- Mg4In3Ge in P4/mmm: r2SCAN density 4.950 g/cm³, mean distance to the nearest neighbour 3.070 Å, lattice constant a 3.184 Å, lattice constant c 17.02 Å, mean distance from the Ge site to its 12 nearest neighbours 3.019 Å
- triclinic Sn8Ni2Co in P-1: r2SCAN volume 21.7 Å³ per atom